Calculated properties

Q: What does SCAN give for a neutral vacancy on the Hf sublattice (VHf) (site 2 of 2) in Hf₂GeSiO₈ (I4̄) (24-atom simulation cell)?
A: The computed widest gap near the Fermi level is 5.260 eV and the computed gap between filled and empty levels is 0.000 eV.